Task: estimate the derived from HSE06, and from the study of doping limits (r²SCAN, against HSE06's band edges) result for LaP5 (space group P21/m).
Answer: width of the Fermi-level window between the doping limits 2.05 eV

Task: estimate the derived from HSE06, and from the study of doping limits (r²SCAN+rVV10, against HSE06's band edges) result for HgGa4Sb4Te (space group R3m, rhombohedral).
Answer: width of the Fermi-level window between the doping limits 0.37 eV

Q: What does derived from HSE06, and from the study of doping limits (r²SCAN, against HSE06's band edges) give for CaFe2O4-type strontium yttrate?
A: The width of the Fermi-level window between the doping limits is 4.19 eV.

Task: estimate the derived from HSE06, and from the study of doping limits (r²SCAN, against HSE06's band edges) result for Cu2HgSnTeS3 (space group Cm, monoclinic).
Answer: width of the Fermi-level window between the doping limits 0.68 eV

Task: estimate the derived from HSE06, and from the study of doping limits (r²SCAN+rVV10, against HSE06's band edges) result for Al5Sb3Te3 (space group Pmm2, orthorhombic).
Answer: width of the Fermi-level window between the doping limits 1.28 eV

Q: What does derived from HSE06, and from the study of doping limits (r²SCAN, against HSE06's band edges) give for gamma-anhydrous calcium sulfate (space group P6_222, hexagonal)?
A: The width of the Fermi-level window between the doping limits is 4.82 eV.

Q: What does derived from HSE06, and from the study of doping limits (r²SCAN+rVV10, against HSE06's band edges) give for ordered CaTe0.75S0.25 (space group P4/mmm, tetragonal)?
A: The width of the Fermi-level window between the doping limits is 3.32 eV.

Task: estimate the derived from HSE06, and from the study of doping limits (r²SCAN, against HSE06's band edges) result for NaMgAs (space group P4/nmm).
Answer: width of the Fermi-level window between the doping limits 2.28 eV

Task: estimate the derived from HSE06, and from the study of doping limits (r²SCAN+rVV10, against HSE06's band edges) result for ScSiSe3 (space group P-31m, trigonal).
Answer: width of the Fermi-level window between the doping limits 1.69 eV

Q: What does derived from HSE06, and from the study of doping limits (r²SCAN, against HSE06's band edges) give for HfSn9O20 (space group C2/m, monoclinic)?
A: The width of the Fermi-level window between the doping limits is 4.49 eV.

Task: estimate the derived from HSE06, and from the study of doping limits (r²SCAN, against HSE06's band edges) result for ordered Ga0.25Al0.75N (space group Pm, monoclinic).
Answer: width of the Fermi-level window between the doping limits 4.76 eV

Q: What does derived from HSE06, and from the study of doping limits (r²SCAN+rVV10, against HSE06's band edges) give for HgGaSbTe (space group R3m)?
A: The width of the Fermi-level window between the doping limits is 0.39 eV.

Q: What does derived from HSE06, and from the study of doping limits (r²SCAN+rVV10, against HSE06's band edges) give for InSiTe3 (space group R-3)?
A: The width of the Fermi-level window between the doping limits is 1.45 eV.

Task: estimate the derived from HSE06, and from the study of doping limits (r²SCAN+rVV10, against HSE06's band edges) result for Zn2Sn2As3P (space group C2, monoclinic).
Answer: width of the Fermi-level window between the doping limits 1.23 eV

Task: estimate the derived from HSE06, and from the study of doping limits (r²SCAN, against HSE06's band edges) result for hexagonal tungsten silicide.
Answer: width of the Fermi-level window between the doping limits 2.15 eV

Task: estimate the derived from HSE06, and from the study of doping limits (r²SCAN+rVV10, against HSE06's band edges) result for anti-K2NiF4-type Ca4As2O.
Answer: width of the Fermi-level window between the doping limits 2.79 eV

Task: estimate the derived from HSE06, and from the study of doping limits (r²SCAN+rVV10, against HSE06's band edges) result for ordered Mg0.25Cd0.75S (space group P-43m, cubic).
Answer: width of the Fermi-level window between the doping limits 3.06 eV

Q: What does derived from HSE06, and from the study of doping limits (r²SCAN, against HSE06's band edges) give for cubic Y2O3 (space group Ia-3)?
A: The width of the Fermi-level window between the doping limits is 4.99 eV.

Task: estimate the derived from HSE06, and from the study of doping limits (r²SCAN, against HSE06's band edges) result for rhombohedral barium metatitanate.
Answer: width of the Fermi-level window between the doping limits 3.51 eV

Task: estimate the derived from HSE06, and from the study of doping limits (r²SCAN, against HSE06's band edges) result for ordered Ge0.1875Si0.8125 (space group P1, triclinic).
Answer: width of the Fermi-level window between the doping limits 3.62 eV

Q: What does derived from HSE06, and from the study of doping limits (r²SCAN+rVV10, against HSE06's band edges) give for Cd3BeS4 (space group I-42m, tetragonal)?
A: The width of the Fermi-level window between the doping limits is 3.03 eV.

Task: estimate the derived from HSE06, and from the study of doping limits (r²SCAN, against HSE06's band edges) result for chalcopyrite copper indium disulfide (space group I-42d, tetragonal).
Answer: width of the Fermi-level window between the doping limits 1.70 eV

Task: estimate the derived from HSE06, and from the study of doping limits (r²SCAN+rVV10, against HSE06's band edges) result for ordered CdTe0.5Se0.5 (space group P-4m2, tetragonal).
Answer: width of the Fermi-level window between the doping limits 2.19 eV

Task: estimate the derived from HSE06, and from the study of doping limits (r²SCAN+rVV10, against HSE06's band edges) result for chalcopyrite MgSnAs2 (space group I-42d, tetragonal).
Answer: width of the Fermi-level window between the doping limits 1.14 eV